The reaction MoCl5 → MoCl4* + Cl* at a full inhibitor layer of octylphosphonic acid (bound by OctPO3H2 → PC8H18O3* + ½ H2; 5.0 per nm²), less one molecule per cell, on clean TiN (100) facet (1.78 nm² cell) was studied in r²SCAN+rVV10 (remark: not checked against measurements; an unconfirmed saddle), where its TS energy relative to separated reactants equals -1.27 eV and its inhibitor-induced shift in transition-state energy (inhibited minus uninhibited surface, each at its best site) equals 4.36 eV.
Within r²SCAN+rVV10, the reaction C2F3O2* + H2O → CF3COOH + OH* at a full inhibitor layer of CF3COOH (bound by CF3COOH → C2O2F3* + ½ H2; 6.1 per nm²) on bare copper(111) (1.48 nm² cell) (remark: this method missed its lab check on layers' densities and losses) is found to have a TS energy relative to separated reactants of -0.18 eV, a reaction energy from the separated reactants to the adsorbed products of -0.52 eV, a reaction energy from the separated reactants to the separated products of 0.69 eV and a byproduct desorption energy, E$_{des}$ of 1.20 eV.
Within optB88-vdW//r²SCAN+rVV10, the reaction MoO2Cl2 → MoO2Cl* + Cl* at a full inhibitor layer of (dimethylamino)trimethylsilane (bound by SiMe3(NMe2) + H* → SiC3H9* + C2H7N; 3.1 per nm²) on OH-terminated monoclinic HfO$_2$($\bar{1}$11) (2.3 terminal and 2.3 bridging OH nm⁻²) (1.31 nm² cell) (remark: not checked against measurements; the top may be a constrained point on the way into the layer; the top of the way in, as none of the reaction's own was located) is found to have a TS energy relative to separated reactants of 0.39 eV.
The reaction O-[C3H9Si]* + TiI4 → O-TiI3* + [C3H9Si]I at a full inhibitor layer of (dimethylamino)trimethylsilane (bound by SiMe3(NMe2) + H* → SiC3H9* + C2H7N; 2.8 per nm²), less one molecule per cell, on amorphous SiO$_2$ with 4.1 OH/nm² (1.45 nm² cell) was studied in HSE06-D3(BJ)//r²SCAN+rVV10 (remark: not checked against measurements; one patch of a glass that a learned potential made; the slab has a lower form), where its TS energy relative to separated reactants equals 1.30 eV, its activation energy E$_a$ referenced to the adsorbed state equals 2.12 eV, its reaction energy from the separated reactants to the adsorbed products equals -0.46 eV and its reaction energy from the separated reactants to the separated products equals -0.24 eV.
Within rev-vdW-DF2//r²SCAN+rVV10, the reaction [C6H5FN]* + Ru(tmm)(CO)3 → [C6H5FN]Ru(tmm)(CO)2* + CO (Ru(tmm)(CO)3 = tricarbonyl(trimethylenemethane)ruthenium) at a full inhibitor layer of FC6H4NH2 (bound by FC6H4NH2 → C6H5NF* + ½ H2; 2.5 per nm²) on bare ruthenium(0001) (1.57 nm² cell) (remark: not checked against measurements; an unconfirmed saddle) is found to have a TS energy relative to separated reactants of 1.01 eV and an activation energy E$_a$ referenced to the adsorbed state of 1.57 eV.
The reaction [C4H9S]* + HfCl4 → Cl* + [C4H9S]HfCl3 at a full inhibitor layer of butanethiol (bound by BuSH → C4H9S* + ½ H2; 5.0 per nm²) on 0.50 ML O/Mo(110) in the (2×1) phase (3-fold hollow sites) (1.82 nm² cell) was studied in r²SCAN+rVV10 (remark: not checked against measurements; from a constrained structure, not a true saddle; the products lie above the transition state; the top may be a constrained point on the way into the layer), where its TS energy relative to separated reactants equals 0.70 eV.
The reaction [C4H9S]* + AlEt3 → Et* + [C4H9S]AlEt2 (AlEt3 = triethylaluminium) at a full inhibitor layer of butanethiol (bound by BuSH → C4H9S* + ½ H2; 6.1 per nm²) on bare tungsten(110) (1.48 nm² cell) was studied in r²SCAN+rVV10 (remark: not checked against measurements; an inhibitor lifts off the surface, over an unknown barrier; from a constrained structure, not a true saddle), where its TS energy relative to separated reactants equals 3.72 eV and its activation energy E$_a$ referenced to the adsorbed state equals 4.24 eV.